First-principles data

formula, case, method, remark, "E(+1/0) − EV, with EV of Si₀.₇₅Ge₀.₂₅ [eV]", "E(-1/-2) − EV, with EV of Si₀.₇₅Ge₀.₂₅ [eV]"
Si vacancy close to the interface of a Si₀.₇₅Ge₀.₂₅ epilayer pseudomorphically strained to Si(001), "3.4 Å into the Si0.75Ge0.25 from interface 1, at a site bonded to 4 Si", TASK, one site in one model; one charge is only metastable; a nearby site is lower; a lower state of another sort isn't counted; the same calculation in HSE06 missed its lab check, -0.32, -0.09